With transition-state theory on rev-vdW-DF2//r2SCAN+rVV10, we obtain for the reaction [C9H15N2]* + Ru(tmm)(CO)3 → [C9H15N2]Ru(tmm)(CO)2* + CO (Ru(tmm)(CO)3 = tricarbonyl(trimethylenemethane)ruthenium) at a full inhibitor layer of 1,3-diisopropylimidazol-2-ylidene (bound by IiPr → C9H15N2* + ½ H2; 1.7 per nm²) on bare TiN(100) (1.78 nm² cell, gas at 10 Pa) (remark: not checked against measurements; from a constrained structure, not a true saddle; its electronic state is in doubt; with estimated vibrations) a log k (base 10, k in s⁻¹) for the surface reaction from the adsorbed state at 250 °C of -31.5. With transition-state theory on r2SCAN+rVV10, we obtain for the reaction N-H* + RuO4 → N-RuO3(OH)* on (0001) surface of β-Si₃N₄ bearing 6.0 chlorine atoms and 6.0 NH groups per square nanometer (1.50 nm² cell, gas at 10 Pa) (remark: this method missed its lab check on sticking probabilities; with estimated vibrations) a log10(ν / s⁻¹) of the reaction out of the adsorbed state at 250 °C of 11.4 and a log k (base 10, k in s⁻¹) for the surface reaction from the adsorbed state at 250 °C of -17.6. With r2SCAN+rVV10, we obtain for HfCl4 adsorbed on a full inhibitor layer of phenol (bound by phenol + OH* → C6H5O* + H2O; 4.1 per nm²), less one molecule per cell, on a-SiO₂ (4.1 OH/nm²) (1.45 nm² cell) (remark: not checked against measurements; one patch of a glass that a learned potential made; the slab has a lower form) an adsorption energy of the intact molecule, negative when bound of -0.63 eV. Calculations on the reaction MoOF4 → MoF4* + O* on clean distorted cubic-phase TaN(100) (1.54 nm² cell) with r2SCAN+rVV10 (remark: a structure isn't fully relaxed; the ideal slab's distortion is peculiar to this cell) yield a d_TS(Mo–O) of the bond cleaved in the reaction of 3.15 angstrom, a lower bound on the imaginary frequency along the reaction coordinate at the transition state of 134 cm-1 and a zero-point energy correction to the transition-state energy relative to the separated reactants of 0.00 eV.